Computed values

r2SCAN run on Mg3N2 (Ia-3), Br substituting for N (site 2 of 2), 1 in 16 (remark: doubtful: the moment doesn't fit the electron count, so bands are partly filled on this k-mesh) finished: cell spin magnetic moment = 0.889 μB, largest atomic spin magnetic moment = 0.014 μB